Relaxed structures from a DFT study of Cd on Ga's site at the As core of the 90° Shockley partial in GaAs (F-43m)

They can include metastable forms and reference structures, such as a clean host or a free molecule. Learned potentials proposed many of the starting structures, and made any amorphous part.

The defect in the dipole's cell (As288CdGa287, charge +1), relaxed in r2SCAN:
576
Lattice="19.6274 -19.6999 0.0151 21.968 19.6999 -0.0305 0 0 16.0337" pbc="T T T"
Ga 22.716 -15.988 0.009
As 22.618 -13.534 0.006
Ga 17.987 -12.715 0.01
As 17.964 -10.253 0.007
As 10.98 -10.245 0.022
Ga 20.283 -9.434 0.005
As 20.323 -6.975 0.004
As 27.209 -6.984 -0.001
Ga 22.642 -6.151 0.001
Ga 29.515 -6.186 0.018
Ga 8.6 -6.123 0.015
Ga 15.702 -6.143 0.001
As 36.246 -3.824 0.002
As 8.509 -3.659 0.017
As 15.826 -3.685 -0.002
As 22.766 -3.691 -0.002
As 29.587 -3.731 0.011
Ga 3.814 -2.869 0.012
Ga 18.187 -2.872 0.001
As 18.522 -0.426 -0.001
Ga 1.113 0.422 0.012
As 35.411 2.798 -0.016
As 21.142 2.87 -0.008
As 14.352 2.999 -0.006
Ga 23.476 3.708 -0.012
Ga 37.722 3.694 -0.018
Ga 16.643 3.752 -0.005
As 16.711 6.184 0.005
As 23.585 6.163 -0.006
As 30.583 6.157 0.047
Ga 19.008 6.989 -0.004
Ga 25.916 6.976 -0.002
Ga 32.934 6.964 -0.002
As 12.134 9.412 -0.011
As 19.028 9.433 0.003
As 25.949 9.44 -0.003
Ga 14.432 10.208 0.025
Ga 21.325 10.262 -0.007
Ga 28.273 10.266 0.009
As 21.286 12.718 -0.009
As 28.248 12.733 -0.007
Ga 16.699 13.446 -0.001
Ga 23.587 13.542 -0.012
As 23.479 15.999 -0.022
Ga 18.857 16.792 -0.014
As 3.466 -0.415 0.063
Ga 7.896 0.426 0.067
Ga 30.571 3.683 0.07
As 14.407 12.642 0.066
Ga 13.896 0.617 0.245
Ga 31.907 -2.996 0.253
As 32.485 -0.646 0.874
Ga 11.624 0.618 1.327
As 34.784 -0.653 1.782
Ga 12.176 -6.06 1.947
As 12.236 -3.572 1.861
As 28.806 -0.471 1.936
Ga 24.332 0.425 1.918
As 10.963 2.935 1.902
Ga 8.699 7.016 1.95
As 16.972 -16.821 2.006
Ga 19.274 -15.984 2.011
As 19.164 -13.533 2.01
As 26.04 -13.5 1.99
Ga 14.46 -12.753 2.012
Ga 21.467 -12.71 2.007
As 14.463 -10.266 2.008
As 21.437 -10.257 2.006
As 28.306 -10.256 1.991
Ga 30.616 -9.504 2.003
Ga 9.816 -9.391 2.03
Ga 16.796 -9.438 2.013
Ga 23.739 -9.429 2.006
As 30.611 -7.081 2.008
As 16.839 -6.968 2.017
As 23.771 -6.979 2.004
As 9.829 -6.898 2.016
Ga 19.176 -6.156 2.01
Ga 26.077 -6.17 1.998
As 5.026 -3.67 2.025
As 19.304 -3.694 2.014
As 26.172 -3.714 1.993
Ga 35.128 -3.071 2.029
Ga 21.644 -2.86 1.998
Ga 28.479 -2.926 2.005
Ga 14.673 -2.822 1.981
As 21.97 -0.412 1.976
Ga 17.484 0.426 2.02
Ga 39.29 0.429 1.977
As 4.233 2.877 1.999
As 17.714 2.875 2.001
As 24.635 2.873 1.981
Ga 34.136 3.552 1.998
Ga 20.024 3.701 1.998
Ga 27.012 3.667 1.986
Ga 6.485 3.765 1.961
Ga 13.211 3.823 1.975
As 27.087 6.141 1.998
As 34.094 6.063 1.99
As 13.268 6.238 2.004
As 20.13 6.153 2.001
Ga 15.577 6.984 2.01
Ga 22.439 6.987 1.999
Ga 29.426 6.972 2.05
As 15.582 9.417 2.025
As 22.475 9.444 2
As 29.456 9.454 2.02
Ga 17.877 10.23 2.011
Ga 24.79 10.27 1.999
As 17.841 12.673 2.015
As 24.764 12.732 1.995
Ga 20.123 13.519 1.999
Ga 27.08 13.567 2
As 20.016 15.972 1.989
Ga 22.293 16.813 1.983
As 21.985 19.272 1.985
Ga 32.906 -6.323 2.126
Ga 7.346 -2.805 2.06
As 15.179 -0.404 2.062
Ga 4.638 0.434 2.057
As 31.688 2.772 2.116
As 7.027 -0.349 2.198
As 32.874 -3.906 2.259
Ga 31.05 0.38 2.51
As 11.755 -0.366 3.665
Ga 11.171 -2.766 3.917
As 38.099 -0.436 3.924
Ga 27.647 0.403 3.885
Ga 35.711 0.397 3.886
Ga 9.855 3.812 3.933
As 9.843 6.238 3.948
As 20.432 -16.822 4.016
Ga 22.719 -15.985 4.016
As 15.669 -13.547 4.013
As 22.612 -13.538 4.013
Ga 17.989 -12.72 4.013
Ga 24.902 -12.714 4.008
As 10.98 -10.266 4.024
As 17.967 -10.26 4.012
As 24.863 -10.271 4.008
Ga 27.159 -9.473 3.999
Ga 13.301 -9.396 4.004
Ga 20.285 -9.441 4.01
As 20.326 -6.983 4.009
As 27.161 -7.042 4.004
As 13.323 -6.903 3.984
Ga 29.472 -6.33 4.01
Ga 22.64 -6.154 4.005
Ga 15.679 -6.117 4.018
Ga 8.672 -6.015 4.027
As 29.461 -3.916 3.999
As 22.759 -3.699 4
As 15.774 -3.647 4.028
As 8.695 -3.503 4.028
Ga 3.791 -2.88 4.018
Ga 18.157 -2.855 4.013
Ga 25.077 -2.876 3.993
As 3.459 -0.423 4.018
As 25.342 -0.422 3.964
Ga 1.134 0.428 3.999
Ga 20.862 0.422 4.007
As 28.148 2.829 4.017
As 35.411 2.844 3.989
As 14.289 2.882 3.963
As 21.151 2.87 3.998
As 7.571 2.995 3.987
Ga 16.587 3.692 4.001
Ga 23.487 3.703 3.988
Ga 37.743 3.692 3.975
As 16.683 6.142 4.013
As 23.594 6.164 3.997
Ga 32.938 6.936 4.003
Ga 12.137 7.021 4.006
Ga 18.987 6.959 4.005
Ga 25.926 6.986 3.997
As 12.13 9.444 4.011
As 19.017 9.408 4.01
As 25.969 9.458 3.999
Ga 14.446 10.183 4.045
Ga 21.314 10.248 4.005
Ga 28.296 10.309 4.014
As 21.278 12.704 4.002
As 28.304 12.792 4
Ga 16.7 13.465 4.029
Ga 23.578 13.531 3.997
As 23.464 15.987 3.989
Ga 18.863 16.812 3.988
As 36.256 -3.79 4.051
As 18.504 -0.409 4.061
Ga 14.058 0.419 4.056
Ga 30.574 3.613 4.118
As 30.591 6.103 4.068
As 14.433 12.606 4.09
Ga 31.674 -3.047 4.245
Ga 8.053 0.612 4.26
As 31.132 -0.646 4.811
Ga 10.321 0.613 5.35
As 28.823 -0.627 5.764
As 34.783 -0.488 5.933
Ga 39.257 0.418 5.932
As 10.942 2.931 5.915
As 16.955 -16.828 6.017
Ga 19.263 -15.994 6.019
As 19.154 -13.54 6.021
As 26.041 -13.498 6.024
Ga 14.501 -12.708 6.018
Ga 21.459 -12.72 6.019
As 21.427 -10.266 6.017
As 28.308 -10.255 6.004
As 14.481 -10.238 6.006
Ga 30.612 -9.48 6.031
Ga 9.816 -9.403 6.029
Ga 16.811 -9.428 6.014
Ga 23.729 -9.442 6.01
As 30.606 -7.053 6.039
As 16.851 -6.966 6.009
As 23.753 -6.994 6.012
As 9.828 -6.908 6.027
Ga 19.184 -6.154 6.011
Ga 26.059 -6.204 6.01
Ga 12.173 -6.064 6.007
As 26.123 -3.76 6.009
As 5.005 -3.693 6.014
As 19.31 -3.697 6.006
As 12.226 -3.57 6.003
Ga 28.423 -3.033 5.987
Ga 35.084 -2.952 6.024
Ga 21.648 -2.867 6.005
Ga 7.317 -2.827 6.014
As 21.966 -0.419 6.006
Ga 4.489 0.438 6.04
Ga 24.289 0.439 5.983
As 4.229 2.889 6.008
As 17.695 2.865 6.009
As 24.615 2.882 6
Ga 13.234 3.727 5.973
Ga 20.016 3.687 6
Ga 26.976 3.697 5.993
Ga 34.235 3.679 6.034
Ga 6.495 3.767 6.018
As 20.125 6.143 6.007
As 34.15 6.146 6.009
As 13.257 6.169 5.995
As 27.075 6.16 6.008
Ga 8.705 7.011 5.968
Ga 15.56 6.958 6.021
Ga 22.437 6.975 6.001
Ga 29.42 6.972 6.045
As 15.58 9.394 6.045
As 22.472 9.433 6.005
As 29.454 9.452 6.019
Ga 17.876 10.213 6.016
Ga 24.787 10.256 6.002
As 17.85 12.656 6.02
As 24.757 12.718 5.998
Ga 20.125 13.525 6.006
Ga 27.069 13.55 5.996
As 20.017 15.982 5.996
Ga 22.296 16.823 5.993
As 21.987 19.283 5.967
Ga 32.905 -6.294 6.096
Ga 14.638 -2.795 6.055
As 6.783 -0.408 6.097
Ga 17.329 0.424 6.064
As 31.906 2.822 6.145
As 32.87 -3.862 6.177
As 14.93 -0.342 6.193
Ga 32.553 0.437 6.474
As 10.19 -0.396 7.672
Ga 10.829 -2.793 7.918
As 25.477 -0.42 7.927
Ga 27.868 0.418 7.883
Ga 35.927 0.378 7.896
Ga 9.869 3.781 7.933
As 20.429 -16.822 8.025
Ga 22.718 -15.987 8.027
As 15.672 -13.536 8.027
As 22.619 -13.534 8.023
Ga 17.991 -12.712 8.027
Ga 24.9 -12.673 8.017
As 10.978 -10.258 8.037
As 17.964 -10.251 8.024
As 24.877 -10.233 8.016
Ga 13.31 -9.423 8.015
Ga 20.283 -9.434 8.021
Ga 27.182 -9.433 8.008
As 20.321 -6.976 8.021
As 27.203 -6.988 8.016
As 13.352 -6.946 7.991
Ga 22.639 -6.153 8.017
Ga 29.51 -6.198 8.037
Ga 8.6 -6.123 8.03
Ga 15.7 -6.147 8.017
As 36.232 -3.8 8.013
As 8.51 -3.66 8.034
As 15.825 -3.687 8.014
As 22.758 -3.694 8.014
As 29.565 -3.743 8.03
Ga 3.818 -2.867 8.029
Ga 18.186 -2.874 8.017
Ga 25.078 -2.864 8.007
As 18.519 -0.428 8.014
As 38.233 -0.441 7.967
Ga 1.123 0.425 8.025
Ga 20.845 0.423 7.995
As 35.438 2.817 8.024
As 7.622 2.893 8.001
As 21.139 2.869 8.008
As 28.177 2.857 7.974
As 14.351 2.999 8.011
Ga 16.643 3.75 8.014
Ga 23.472 3.708 8.003
Ga 37.747 3.704 8.006
As 30.595 6.106 8.042
As 9.838 6.21 7.966
As 16.711 6.182 8.025
As 23.582 6.163 8.009
Ga 32.935 6.948 8.016
Ga 12.139 6.984 7.996
Ga 19.009 6.984 8.014
Ga 25.912 6.977 8.012
As 12.134 9.411 8.006
As 19.03 9.427 8.02
As 25.948 9.44 8.011
Ga 14.434 10.204 8.046
Ga 21.326 10.261 8.011
Ga 28.271 10.27 8.018
As 21.289 12.716 8.009
As 28.248 12.735 8.006
Ga 16.693 13.46 8.012
Ga 23.59 13.541 8.004
As 23.484 15.999 7.995
Ga 18.854 16.794 8
As 3.473 -0.413 8.078
Ga 7.897 0.427 8.086
Ga 30.587 3.615 8.098
As 14.408 12.64 8.09
Ga 31.881 -3.016 8.237
Ga 13.897 0.617 8.262
As 32.434 -0.626 8.748
Ga 11.625 0.618 9.347
As 34.728 -0.619 9.781
As 12.236 -3.573 9.877
As 28.763 -0.475 9.934
Ga 24.311 0.428 9.94
As 10.964 2.935 9.92
As 16.976 -16.82 10.03
Ga 19.277 -15.983 10.032
As 19.164 -13.532 10.028
As 26.04 -13.5 10.007
Ga 14.46 -12.753 10.034
Ga 21.467 -12.71 10.025
As 14.462 -10.266 10.026
As 21.436 -10.257 10.022
As 28.306 -10.256 10.008
Ga 30.617 -9.505 10.019
Ga 9.816 -9.391 10.042
Ga 16.795 -9.438 10.031
Ga 23.737 -9.431 10.023
As 30.608 -7.082 10.026
As 16.838 -6.968 10.035
As 23.767 -6.981 10.02
As 9.829 -6.898 10.03
Ga 19.175 -6.156 10.027
Ga 26.073 -6.173 10.017
Ga 12.177 -6.06 9.962
As 5.027 -3.67 10.042
As 19.302 -3.695 10.032
As 26.163 -3.719 10.01
Ga 35.106 -3.041 10.033
Ga 21.64 -2.862 10.017
Ga 28.469 -2.932 10.031
Ga 14.674 -2.823 9.998
As 21.957 -0.413 9.994
Ga 17.485 0.424 10.038
Ga 39.295 0.431 9.979
As 4.233 2.877 10.017
As 17.714 2.873 10.019
As 24.629 2.874 9.995
Ga 34.135 3.552 10.032
Ga 20.024 3.699 10.016
Ga 27.004 3.672 10.005
Ga 6.484 3.765 9.98
Ga 13.211 3.823 9.993
As 27.084 6.145 10.008
As 34.094 6.063 10.013
As 13.268 6.239 10.022
As 20.131 6.151 10.018
Ga 8.699 7.016 9.967
Ga 15.576 6.985 10.029
Ga 22.44 6.985 10.016
Ga 29.426 6.971 10.039
As 15.582 9.419 10.047
As 22.476 9.443 10.017
As 29.456 9.452 10.019
Ga 17.877 10.231 10.023
Ga 24.79 10.269 10.015
As 17.842 12.674 10.02
As 24.765 12.732 10.012
Ga 20.124 13.519 10.013
Ga 27.081 13.567 10.016
As 20.017 15.973 10
Ga 22.294 16.813 9.995
As 21.988 19.272 9.99
Ga 32.895 -6.301 10.136
Ga 7.346 -2.805 10.077
As 15.181 -0.404 10.079
Ga 4.64 0.434 10.076
As 7.029 -0.349 10.216
As 31.685 2.763 10.151
As 32.854 -3.877 10.262
Ga 31.006 0.37 10.467
As 11.758 -0.367 11.682
Ga 11.172 -2.765 11.934
As 38.113 -0.436 11.916
Ga 27.634 0.407 11.898
Ga 35.724 0.39 11.939
As 20.432 -16.823 12.035
Ga 22.719 -15.986 12.035
As 15.669 -13.548 12.033
As 22.611 -13.54 12.03
Ga 17.988 -12.721 12.03
Ga 24.901 -12.716 12.025
As 10.98 -10.255 12.039
As 17.967 -10.261 12.029
As 24.861 -10.274 12.025
Ga 27.156 -9.477 12.016
Ga 13.303 -9.39 12.021
Ga 20.285 -9.441 12.027
As 20.326 -6.983 12.026
As 27.155 -7.048 12.021
As 13.324 -6.899 12.001
Ga 29.465 -6.336 12.028
Ga 22.64 -6.154 12.023
Ga 15.68 -6.114 12.036
Ga 8.673 -6.015 12.042
As 29.463 -3.93 12.014
As 36.255 -3.797 12.039
As 22.76 -3.698 12.018
As 15.776 -3.645 12.046
As 8.695 -3.502 12.045
Ga 3.79 -2.881 12.035
Ga 18.158 -2.854 12.032
Ga 25.077 -2.874 12.013
As 3.456 -0.424 12.033
As 25.333 -0.42 11.977
Ga 1.129 0.426 12.012
Ga 20.864 0.422 12.031
As 28.14 2.837 12.025
As 35.396 2.838 12.026
As 14.289 2.882 11.98
As 21.151 2.87 12.016
As 7.571 2.995 12.005
Ga 16.588 3.692 12.019
Ga 23.487 3.702 12.006
Ga 37.73 3.689 11.998
Ga 9.855 3.813 11.951
As 16.684 6.142 12.03
As 9.844 6.239 11.965
As 23.597 6.164 12.014
Ga 12.137 7.023 12.023
Ga 18.988 6.96 12.022
Ga 25.929 6.987 12.013
Ga 32.934 6.95 12.021
As 12.129 9.446 12.028
As 19.017 9.41 12.024
As 25.97 9.459 12.015
Ga 21.314 10.249 12.021
Ga 28.299 10.304 12.023
As 21.277 12.704 12.018
As 28.305 12.789 12.014
Ga 16.698 13.465 12.029
Ga 23.578 13.53 12.013
As 23.462 15.986 12.004
Ga 18.86 16.811 11.995
As 18.506 -0.409 12.081
Ga 14.06 0.419 12.073
Ga 30.549 3.674 12.121
As 30.577 6.146 12.06
Ga 14.44 10.201 12.059
As 14.423 12.628 12.105
Ga 31.66 -3.01 12.25
Ga 8.053 0.612 12.28
As 31.157 -0.63 12.74
Ga 10.319 0.612 13.363
As 28.849 -0.635 13.732
As 34.849 -0.562 13.945
Ga 39.251 0.411 13.947
As 10.943 2.93 13.931
As 16.948 -16.833 14.034
Ga 19.256 -15.997 14.037
As 19.152 -13.542 14.038
As 26.041 -13.498 14.041
Ga 14.506 -12.691 14.035
Ga 21.458 -12.721 14.036
As 21.427 -10.267 14.034
As 28.31 -10.253 14.021
As 14.487 -10.224 14.023
Ga 30.613 -9.475 14.049
Ga 9.817 -9.396 14.045
Ga 16.816 -9.42 14.031
Ga 23.728 -9.442 14.027
As 16.855 -6.96 14.026
As 23.754 -6.995 14.029
As 9.829 -6.903 14.044
Ga 19.188 -6.151 14.029
Ga 26.06 -6.203 14.028
Ga 12.174 -6.061 14.024
As 26.131 -3.76 14.025
As 5.004 -3.696 14.031
As 19.314 -3.695 14.025
As 12.227 -3.568 14.02
Ga 28.432 -3.03 13.997
Ga 35.126 -2.974 14.035
Ga 21.652 -2.864 14.024
Ga 7.315 -2.827 14.031
As 21.976 -0.417 14.028
Ga 24.304 0.437 14.01
As 4.229 2.888 14.025
As 17.697 2.866 14.027
As 24.617 2.882 14.018
Ga 13.234 3.728 13.99
Ga 20.018 3.689 14.019
Ga 26.977 3.698 14.009
Ga 34.182 3.714 14.046
Ga 6.494 3.767 14.035
As 20.126 6.146 14.025
As 13.257 6.17 14.011
As 27.076 6.162 14.025
As 34.158 6.178 14.025
Ga 8.705 7.012 13.985
Ga 15.558 6.963 14.035
Ga 22.44 6.976 14.018
As 22.473 9.434 14.023
As 29.453 9.463 14.036
Ga 17.875 10.216 14.029
Ga 24.788 10.256 14.02
As 17.846 12.657 14.028
As 24.756 12.718 14.016
Ga 20.121 13.525 14.02
Ga 27.07 13.546 14.013
As 20.012 15.982 14.008
Ga 22.291 16.822 14.007
As 21.985 19.282 13.98
As 30.609 -7.048 14.056
Ga 32.899 -6.255 14.115
Ga 14.639 -2.793 14.072
As 6.778 -0.408 14.114
Ga 4.483 0.436 14.058
Ga 17.331 0.425 14.082
As 31.824 2.99 14.127
Ga 29.417 6.986 14.06
As 15.577 9.401 14.056
As 32.876 -3.824 14.191
As 14.932 -0.341 14.21
Cd 32.562 0.563 14.583
As 10.189 -0.395 15.686
Ga 10.828 -2.791 15.934
As 25.519 -0.418 15.946
Ga 27.935 0.412 15.878
Ga 35.939 0.351 15.889
Ga 9.869 3.781 15.948
As 20.427 -16.824 16.041
As 15.669 -13.541 16.041
Ga 24.9 -12.673 16.033
As 24.878 -10.232 16.033
Ga 13.312 -9.416 16.032
Ga 27.183 -9.43 16.024
As 13.354 -6.94 16.009
Ga 25.089 -2.858 16.022
As 38.252 -0.445 15.997
Ga 20.85 0.424 16.015
As 7.622 2.892 16.017
As 28.184 2.862 15.99
As 9.838 6.21 15.983
Ga 12.138 6.985 16.013
